Computed values

[r2SCAN+rVV10] bare siloxane-reconstructed α-quartz SiO2(0001), etch step (*O)SiF3 + HF(g) → *OH + SiF4(g) (HF breaking the last Si-O back bond; once the site has reacted with 3 HF), 1.44 nm² cell (remark: one edge is a state of the slab's back): calculated thin-slab bandgap (before the etch step, surface states included) = 6.24 eV, calculated E_g of the thin slab at the TS, surface states included = 6.22 eV, calculated thin-slab band gap including surface states after the reaction step and removal of any gaseous product = 6.06 eV